Calculated properties

Hf2Mg3N6Ti, (100)-cut slab, about 13 Å thick (on the ordered crystal's own axes), with Zn for the outermost Mg | DFT (PBEsol) | electron affinity (EA) 3.47 eV